## MoSSe [Cm, #8], substitutional Bi on the Mo site (next to 2 S and 4 Se), substitution level 1/8
HSE03 results
remark: doubtful: the moment doesn't fit the electron count, so bands are partly filled on this k-mesh
net spin magnetization integrated over the cell: 1.498 Bohr magnetons
maximum local spin moment: 0.330 Bohr magnetons

## ScGa3Al2N6 [Cm, #8], neutral vacancy on the N sublattice (site 1 of 6), periodic cell with 36 atoms
PBE results
remark: doubtful: the moment doesn't fit the electron count, so bands are partly filled on this k-mesh
net spin magnetization integrated over the cell: 0.543 Bohr magnetons
maximum local spin moment: 0.065 Bohr magnetons

## cobalt aluminide [R-3m, #166], neutral vacancy on the Al sublattice, periodic cell with 32 atoms
PBEsol results
remark: doubtful
net spin magnetization integrated over the cell: 10.3 Bohr magnetons

## indium arsenide, substitutional Ge on the As site, substitution level 1/16
PBE results
remark: doubtful
net spin magnetization integrated over the cell: 0.447 Bohr magnetons
maximum local spin moment: 0.040 Bohr magnetons

## beta-silicon carbide, substitutional Ga on the Si site, substitution level 1/16
PBE0 results
remark: doubtful
net spin magnetization integrated over the cell: 1 Bohr magnetons

## Mg2ZnO3 [I4/mmm, #139], substitutional Li on the Mg site, +1.6% equibiaxial strain parallel to (001), Li doping level 25%
PBEsol results
remark: doubtful
net spin magnetization integrated over the cell: 0.428 Bohr magnetons
maximum local spin moment: 0.097 Bohr magnetons

## theta-alumina, substitutional F on the O site (site 2 of 3), 5.56% F substitution
PBEsol results
net spin magnetization integrated over the cell: 1 Bohr magnetons
maximum local spin moment: 0.091 Bohr magnetons

## GeSi11 [P-4m2, #115], neutral vacancy on the Si sublattice (site 3 of 6), periodic cell with 48 atoms
PBE results
remark: doubtful
net spin magnetization integrated over the cell: 0.299 Bohr magnetons
maximum local spin moment: 0.020 Bohr magnetons

## Ag4HfS4 [I-42m], P substituting for S, 1 in 16
PBE results
remark: doubtful
net spin magnetization integrated over the cell: 0.490 Bohr magnetons
maximum local spin moment: 0.073 Bohr magnetons

## aktashite (Cu6Hg3As4S12), neutral vacancy on the As sublattice (site 2 of 2), periodic cell with 25 atoms
r²SCAN results
remark: doubtful
net spin magnetization integrated over the cell: 0.232 Bohr magnetons
maximum local spin moment: 0.021 Bohr magnetons

## Ge5SiN8 [I-4, #82], substitutional Sb on the Ge site (site 2 of 2), substitution level 1/10
LDA results
remark: doubtful
net spin magnetization integrated over the cell: 0.407 Bohr magnetons
maximum local spin moment: 0.072 Bohr magnetons

## Ga3NO3 [R-3m, #166], neutral vacancy on the Ga sublattice (next to 6 O), periodic cell with 28 atoms
PBE results
remark: doubtful
net spin magnetization integrated over the cell: 0.250 Bohr magnetons
maximum local spin moment: 0.060 Bohr magnetons

## Hf4SSe6Te [Pm, #6], neutral vacancy on the Se sublattice (site 1 of 6), periodic cell with 24 atoms
LDA results
remark: doubtful: the moment doesn't fit the electron count, so bands are partly filled on this k-mesh
net spin magnetization integrated over the cell: 1.379 Bohr magnetons
maximum local spin moment: 0.343 Bohr magnetons

## silver plumbite [C2/c, #15], substitutional N on the O site, 25% N substitution
PBE results
remark: doubtful: the moment doesn't fit the electron count, so bands are partly filled on this k-mesh
net spin magnetization integrated over the cell: 0.703 Bohr magnetons
maximum local spin moment: 0.237 Bohr magnetons

## sillimanite (Al2SiO5) [Pnma], Zn substituting for Al (6-fold site), 1 in 8
PBEsol results
net spin magnetization integrated over the cell: 0.990 Bohr magnetons
maximum local spin moment: 0.162 Bohr magnetons

## P2-sodium cobalt oxide [P63/mmc, #194], substitutional Pt on the Co site, substitution level 1/8
PW91 results
remark: doubtful: the moment doesn't fit the electron count, so bands are partly filled on this k-mesh
net spin magnetization integrated over the cell: 0.722 Bohr magnetons
maximum local spin moment: 0.205 Bohr magnetons

## Al5BN6 [R3], neutral Al vacancy (site 2 of 3), 48-atom cell
PBEsol results
net spin magnetization integrated over the cell: 3 Bohr magnetons
maximum local spin moment: 0.368 Bohr magnetons

## MgGeCS [Pmm2], neutral Ge vacancy, 32-atom cell
r²SCAN results
net spin magnetization integrated over the cell: 4 Bohr magnetons

## In4AlGaN6 [Cm], neutral N interstitial, 36-atom cell
LDA results
net spin magnetization integrated over the cell: 1.074 Bohr magnetons
maximum local spin moment: 0.540 Bohr magnetons

## gallium phosphide [I-4m2, #119], neutral vacancy on the Ga sublattice, 32-atom supercell at +1.2% (001) epitaxial strain
LDA results
remark: doubtful: the moment doesn't fit the electron count, so bands are partly filled on this k-mesh
net spin magnetization integrated over the cell: 1.701 Bohr magnetons
maximum local spin moment: 0.309 Bohr magnetons

## ZrSn2S4Se2 [P3m1, #156], substitutional Nb on the Zr site, substitution level 1/4
LAK results
net spin magnetization integrated over the cell: 1 Bohr magnetons
maximum local spin moment: 0.699 Bohr magnetons

## MgCdS2 [R3m, #160], substitutional As on the S site (next to 1 Cd and 3 Mg), substitution level 1/14
PBEsol results
net spin magnetization integrated over the cell: 0.998 Bohr magnetons
maximum local spin moment: 0.256 Bohr magnetons

## InAlN2 [Cm, #8], neutral vacancy on the In sublattice (site 1 of 3), periodic cell with 36 atoms
PBEsol results
net spin magnetization integrated over the cell: 3.001 Bohr magnetons

## CaGa4O7 [C2/c], neutral Ga vacancy (site 2 of 2), 24-atom cell
r²SCAN results
net spin magnetization integrated over the cell: 3 Bohr magnetons
maximum local spin moment: 0.740 Bohr magnetons